First-principles data

Bi2TeS5 (Cmcm, No. 63)
functional: r2SCAN+rVV10
electron mass within layers: 0.10 m_e
electron density of states mass: 0.82 m_e
effective density of conduction states at 300 K: 1.9e+19 per cm³
distance to the next conduction band: 0.21 eV
hole mass: 0.55 m_e
hole mass within layers: 0.40 m_e

SrErInCl6 (P-31c, No. 163)
functional: r2SCAN+rVV10
hole mass (in the ab plane): 1.1 m_e
hole mass (along c): 0.97 m_e